Si in Fd-3m, No. 227, ordered alloy with Ti on 1 of 16 Si sites, F-43m Si15Ti cell, zero net charge, (111)[11-2] shear deformation with all other strains free to relax | RPBE | shear component of the Cauchy stress at an imposed shear strain of 19.2% 5.20 GPa | shear component of the Cauchy stress at an imposed shear strain of 21% 5.16 GPa | shear component of the Cauchy stress at an imposed shear strain of 22.8% 5.07 GPa | shear component of the Cauchy stress at an imposed shear strain of 24.5% 4.91 GPa
TaN in Fm-3m, No. 225, fully relaxed (111)[11-2] shear deformation | GGA-PBEsol (remark: in r2SCAN the structure is unstable, or nearly so, even before it's strained) | shear component of the Cauchy stress at an imposed shear strain of 1.4% 1.76 GPa | shear component of the Cauchy stress at an imposed shear strain of 3.5% 4.56 GPa | shear component of the Cauchy stress at an imposed shear strain of 7% 8.43 GPa | shear component of the Cauchy stress at an imposed shear strain of 8.8% 10.3 GPa | shear component of the Cauchy stress at an imposed shear strain of 9.6% 10.7 GPa | shear component of the Cauchy stress at an imposed shear strain of 10.5% 10.5 GPa
Rh in Fm-3m, No. 225, fully relaxed (111)[-1-12] shear deformation | GGA-PBEsol | shear component of the Cauchy stress at an imposed shear strain of 1.4% 2.17 GPa | shear component of the Cauchy stress at an imposed shear strain of 3.5% 5.48 GPa | shear component of the Cauchy stress at an imposed shear strain of 7% 10.9 GPa | shear component of the Cauchy stress at an imposed shear strain of 10.5% 15.9 GPa | shear component of the Cauchy stress at an imposed shear strain of 14% 19.8 GPa | shear component of the Cauchy stress at an imposed shear strain of 17.5% 21.8 GPa
Ga2O3 in C2/m, No. 12, β-Ga2O3 structure, b < c < a, β = 104°, (001)[010] shear, other stress components relaxed | GGA-PBEsol | shear component of the Cauchy stress at an imposed shear strain of 12.2% 3.25 GPa | shear component of the Cauchy stress at an imposed shear strain of 14% 1.82 GPa
Al2O3 in R-3c, corundum-type structure, in shear on (01-12) along [0-111], other stresses relaxed | RPBE | shear component of the Cauchy stress at an imposed shear strain of 15.8% 23.1 GPa | shear component of the Cauchy stress at an imposed shear strain of 16.6% 22.8 GPa | shear component of the Cauchy stress at an imposed shear strain of 17.5% 14.8 GPa
SiC in P63mc, 4H polytype, in shear on (10-11) along [-12-10], other stresses relaxed | r²SCAN | shear component of the Cauchy stress at an imposed shear strain of 1.4% 2.89 GPa | shear component of the Cauchy stress at an imposed shear strain of 3.5% 7.19 GPa | shear component of the Cauchy stress at an imposed shear strain of 7% 14.1 GPa | shear component of the Cauchy stress at an imposed shear strain of 10.5% 20.6 GPa | shear component of the Cauchy stress at an imposed shear strain of 14% 26.4 GPa | shear component of the Cauchy stress at an imposed shear strain of 17.5% 31.5 GPa
TiSi2 in Fddd, C54 structure, axes b < a < c, in shear on (001) along [010], other stresses relaxed | RPBE | shear component of the Cauchy stress at an imposed shear strain of 21% 18.5 GPa
Ir in Fm-3m, in shear on (110) along [001], other stresses relaxed | RPBE (remark: past the first instability in r2SCAN) | shear component of the Cauchy stress at an imposed shear strain of 14% 30.0 GPa | shear component of the Cauchy stress at an imposed shear strain of 17.5% 33.6 GPa | shear component of the Cauchy stress at an imposed shear strain of 21% 35.4 GPa | shear component of the Cauchy stress at an imposed shear strain of 24.5% 35.8 GPa | shear component of the Cauchy stress at an imposed shear strain of 26.2% 35.2 GPa | shear component of the Cauchy stress at an imposed shear strain of 28% 33.3 GPa